Crystal, System, Theory, Remark, Result
one Ag atom on free-standing monolayer 1H-MoS2 with Nb in place of one Mo, -, rev-vdW-DF2 on r2SCAN+rVV10 geometries, not checked against measurements, penetration barrier through the sheet from the landing site 6.89 eV
bare Pt(111), "etch step HF(g) → F (on 1 Pt) + H (on 1 Pt) (HF breaking its H-F bond), 1.07 nm² cell", r2SCAN+rVV10, not checked against measurements; its electronic state is in doubt, energy of adsorption before the reaction step (negative if bound) -0.24 eV; reaction energy ΔEr from the isolated reactants to the product 0.16 eV
"TiO2 (anatase, (101) surface, no adsorbates)", "ordered monolayer of the phosphonic acid C12H11O3P (R-PO(OH)2 → RPO3H* + H*, R = biphenyl-4-yl, H* on a surface anion), 2.58 molecules per nm², 1 per cell", BEEF-vdW on rev-vdW-DF2 geometries, this kind of calculation missed its lab check; such changes were mostly too negative, coating-induced work function change Δφ from the vacuum level shift under flat-band conditions -1.74 eV
amorphous WO3 with 4.1 OH per nm² (a model of tungsten's native oxide), "reaction C2H5O* → C2H4 + O* + H* at a full inhibitor layer of ethanol (bound by EtOH + OH* → C2H5O* + H2O; 3.4 per nm²), 1.46 nm² cell", HSE06-D3(BJ)//r2SCAN+rVV10, "r2SCAN+rVV10 missed its lab check on layers' densities and losses; may be too low, as electrons probably enter the slab's coarsely sampled conduction band; one patch of a glass that a learned potential made", "energy change of reaction, with the products still adsorbed 0.77 eV; reaction energy including product desorption 1.12 eV; energy of desorption of the volatile product 0.35 eV"